At the PBEsol level, Al5Cu2Ag2Ni (Cm) shows a calculated band gap of 0.0 eV.
At the HSE06 level, the (11-20) surface of Nb2CuC (P63/mmc) (7.8 Å film) shows a work function of 3.2 eV.
According to LDA, AlIn5As6 (C2) has a calculated gap between filled and empty levels of 0.023 eV.
According to r2SCAN, the (100) facet of Hg2As3Br (C2/c) (d_slab = 8.0 Å) has an ionization potential of 5.4 eV.
At the WC level, a neutral Ba vacancy in BaTiO3 (Pm) (30-atom cell) (remark: doubtful: the moment doesn't fit the electron count, so bands are partly filled on this k-mesh) shows a calculated widest gap near the Fermi level of 1.897 eV and a calculated gap between filled and empty levels of 0.000 eV. In experiments on BaTiO3 (P4mm), the band gap is 3.3 eV (n-type).
At the HISS level, Ge substituting for Se (site 1 of 3) in Ag3PSe4 (Pmn21) (1 in 16) shows a calculated widest gap near the Fermi level of 1.304 eV and a calculated gap between filled and empty levels of 1.304 eV.
According to MS0, silicon-site niobium (Nb_Si) (site 1 of 2) in SiO2 (silicon dioxide) (C2/c) (1 out of 18) has a net spin moment of the cell of 1 μB and a largest spin moment on one atom of 0.720 μB.
According to HSE06+D3, a 2D form of Ag2TeI6 (P-31m) (1 monolayer) has a calculated smallest direct gap of 2.519 eV.
According to HISS, RuPb2 (I4/mcm) has an elastic constant C33 of 170.6 GPa, an elastic constant C44 of 34.07 GPa, a highest zone-centre vibration of the computed cell of 194.2 cm⁻¹, a Poisson's ratio (Hill average) of 0.315, a longitudinal speed of sound in a polycrystal of 3.539 km/s and a transverse speed of sound in a polycrystal of 1.839 km/s.
At the EAM (force field) level, Ti5MoCu2 (I4/mmm) shows a shear modulus (Hill average) of 44.94 GPa, a Young's modulus (Hill average) of 119.7 GPa, an elastic constant C11 of 198.7 GPa, an elastic constant C12 of 49.14 GPa, an elastic constant C13 of 106.3 GPa and an elastic constant C33 of 144.6 GPa.
At the EAM (force field) level, Co2PdAu5Ni6 (C2) shows a bulk modulus of 146 GPa.
According to r²SCAN+SOC, the (100) facet of Mg2BaSi2 (I4/mmm) (d_slab = 6.9 Å) has a density of states within about 0.2 eV of the Fermi level of 0.482 states/eV per atom.